Computed values

Mo(110), with half a layer of O in threefold hollows (2×1), surface Mo atom (bonded to 14 Mo; 3.4 Å below the surface's top heavy atom; one of 16 alike) by r²SCAN on r²SCAN+rVV10 geometries -> Bader atomic charge q(Mo) in the electronic ground state 0.04 e, Bader charge on Mo in the core-hole state, including the charge of the hole -0.47 e, initial-state ΔBE(Mo 3d5/2) range across like atoms (max − min) 0.07 eV
Si substituting for Ni at the coincidence interface of NiAl(110) with bcc Ta(110), areal solute density 1/0.70 nm⁻², commensurate 2:3 surface cells, θ = 0°, ε(Ta) = 0.1%, 0.1% by RPBE (remark: the same calculation in r2SCAN missed its lab check; an idealized interface, with no sites tried inside the Ta; a lower, rearranged form isn't counted; the conductor would break within itself first) -> change in Griffith work of interfacial separation per solute atom (Rice-Wang, negative if embrittling), solute on the NiAl fracture surface 0.01 eV